The recoil ejection of Pt from the surface of bare Pt(100) (kick along the outward normal to the Pt atom, which has 8 Pt-Pt bonds to the surface and is outermost, 1.23 nm² cell at 0 K, one trajectory after a recoil of 7.418 eV) was studied in r2SCAN molecular dynamics, where its rise of the Pt (at 21.64 fs) equals 0.58 Å, its rise of the Pt (at 39.55 fs) equals 1.02 Å, its rise of the Pt (at 63.12 fs) equals 1.56 Å, its rise of the Pt (at 85.58 fs) equals 2.00 Å, its rise of the Pt (at 118.26 fs) equals 2.53 Å and its rise of the Pt (at 160.26 fs) equals 3.04 Å.